First-principles data

HSE06+D3(BJ) run on Br5Lu2 (P2_1/m, no. 11), uniaxial strain ∥ [010]: +1.5% finished: calculated band-gap energy = 0.00 eV
SevenNet-0 (machine-learned potential) run on GeHf2O8Zr (I-42m, no. 121) finished: E_f = -3.05 eV atom⁻¹
r2SCAN+D4 run on C4H3BrN2 (P2_1/c, no. 14), P = 2 GPa finished: hole effective mass (harmonic mean over directions) = 1.528 m_e
r²SCAN run on HgMgSe6Te4Zn8 (C2, no. 5) finished: E_f = -0.71 eV atom⁻¹